Calculated properties

We ran r2SCAN+rVV10 on a-As3Se7 (remark: a learned potential made the glass) and found that its mass density (ρ) is 4.374 g/cm^3, its Young's modulus is 14.403 GPa, its mean coordination is 2.300, its average bond distance is 2.414 Å and its ΔEf is -0.004 eV atom⁻¹.
When amorphous Sb39Te61 is calculated with r2SCAN+rVV10 (remark: a learned potential made the glass), the mass density (ρ) is 5.85 g/cm^3.
When a-Te-Ge-Se (37 at.% Ge and 13 at.% Se, balance Te) is calculated with r2SCAN+rVV10 (remark: a learned potential made the glass), the mass density (ρ) is 5.25 g/cm^3.
We ran r2SCAN+rVV10 on amorphous Hf82Sc18 oxynitride with 24% N (remark: a learned potential made the glass) and found that its mass density (ρ) is 8.86 g/cm^3.
We ran r2SCAN meta-GGA on Ni-Mg-Mo-Ta amorphous alloy (22 at.% Mg, 7 at.% Mo and 6 at.% Ta, balance Ni) (remark: a learned potential made the glass) and found that its mass density (ρ) is 7.821 g/cm^3, its mean coordination is 12.187, its average bond distance is 2.627 Å and its ΔEf is -0.008 eV atom⁻¹.
We ran r2SCAN+rVV10 on a-Se-Te-Ge (33 at.% Te and 29 at.% Ge, balance Se) (remark: a learned potential made the glass) and found that its mass density (ρ) is 4.821 g/cm^3, its Young's modulus is 17.327 GPa, its mean coordination is 2.603, its average bond distance is 2.509 Å and its ΔEf is -0.080 eV atom⁻¹.
We ran r2SCAN+rVV10 on amorphous Si66La34 oxide (remark: a learned potential made the glass) and found that its mass density (ρ) is 3.90 g/cm^3.
We ran r2SCAN+rVV10 on amorphous silicon yttrium oxide (Y/(Si+Y) = 0.4) (remark: a learned potential made the glass) and found that its mass density (ρ) is 3.59 g/cm^3.
We ran r2SCAN+rVV10 on a-Te-Ge (13 at.% Ge, balance Te) (remark: a learned potential made the glass) and found that its mass density (ρ) is 5.57 g/cm^3.
When amorphous ZnSnO3 is calculated with r2SCAN+rVV10 (remark: a learned potential made the glass), the ρ is 6.31 g/cm^3.
When a-HfAlON (29.4 at.% Hf, 6.5 at.% Al, 55.1 at.% O and 9 at.% N) is calculated with r2SCAN+rVV10 (remark: a learned potential made the glass), the mass density (ρ) is 8.72 g/cm^3.
When amorphous Co35Fe30P23Si12 is calculated with r2SCAN meta-GGA (remark: a learned potential made the glass), the mass density (ρ) is 7.00 g/cm^3.
When Zr-B-Al amorphous alloy (24 at.% B and 13 at.% Al, balance Zr) is calculated with r2SCAN meta-GGA (remark: a learned potential made the glass), the mass density (ρ) is 5.805 g/cm^3, the mean coordination is 11.543, the average bond distance is 2.930 Å and the ΔEf is -0.255 eV atom⁻¹.
When a-Hf-Te-O (cation ratio Hf:Te = 70:30) is calculated with r2SCAN+rVV10 (remark: a learned potential made the glass), the mass density (ρ) is 7.93 g/cm^3.
When a-ZTO (Zn:Sn = 71:29) is calculated with r2SCAN+rVV10 (remark: a learned potential made the glass), the mass density (ρ) is 6.10 g/cm^3.
We ran r2SCAN+rVV10 on a-Se-As-In-Ge (18 at.% As, 9 at.% In and 8 at.% Ge, balance Se) (remark: a learned potential made the glass) and found that its mass density (ρ) is 4.623 g/cm^3, its Young's modulus is 18.731 GPa, its mean coordination is 2.730, its average bond distance is 2.494 Å and its ΔEf is -0.188 eV atom⁻¹.
When amorphous niobium tantalum titanium tellurium oxide (Te/(Nb+Ta+Ti+Te) = 0.2, Ta/(Nb+Ta+Ti+Te) = 0.17, Ti/(Nb+Ta+Ti+Te) = 0.12) is calculated with r2SCAN+rVV10 (remark: a learned potential made the glass), the mass density (ρ) is 5.118 g/cm^3, the Young's modulus is 75.283 GPa, the avg. CN of cations is 5.328, the average bond distance is 1.954 Å and the ΔEf is -2.606 eV atom⁻¹.
When a-Ti-Te-O (cation ratio Ti:Te = 86:14) is calculated with r2SCAN+rVV10 (remark: a learned potential made the glass), the mass density (ρ) is 4.172 g/cm^3, the Young's modulus is 104.788 GPa, the avg. CN of cations is 5.380, the average bond distance is 1.938 Å and the ΔEf is -2.981 eV atom⁻¹.
When amorphous aluminum hafnium titanium lanthanum oxide (Hf/(Al+Hf+Ti+La) = 0.22, Ti/(Al+Hf+Ti+La) = 0.1, La/(Al+Hf+Ti+La) = 0.05) is calculated with r2SCAN+rVV10 (remark: a learned potential made the glass), the mass density (ρ) is 5.123 g/cm^3, the Young's modulus is 141.426 GPa, the avg. CN of cations is 5.185, the average bond distance is 1.951 Å and the ΔEf is -3.384 eV atom⁻¹.
We ran r2SCAN+rVV10 on a-SiAlLaON (16.6 at.% Si, 12.1 at.% Al, 11.7 at.% La, 40.5 at.% O and 19 at.% N) (remark: a learned potential made the glass) and found that its mass density (ρ) is 4.14 g/cm^3.
When a-As-Se-In (35 at.% Se and 17 at.% In, balance As) is calculated with r2SCAN+rVV10 (remark: a learned potential made the glass), the mass density (ρ) is 5.10 g/cm^3.
When amorphous bismuth barium oxide (Ba/(Bi+Ba) = 0.36) is calculated with r2SCAN+rVV10 (remark: a learned potential made the glass), the mass density (ρ) is 7.14 g/cm^3.
We ran r2SCAN+rVV10 on amorphous silicon germanium niobium oxide (Ge/(Si+Ge+Nb) = 0.26, Nb/(Si+Ge+Nb) = 0.11) (remark: a learned potential made the glass) and found that its mass density (ρ) is 2.84 g/cm^3.
We ran a learned potential on amorphous aluminum silicon yttrium oxide (Si/(Al+Si+Y) = 0.45, Y/(Al+Si+Y) = 0.07) and found that its mass density (ρ) is 2.692 g/cm^3, its number density is 74.350 atoms/nm³ and its cation coordination number (average) is 4.326.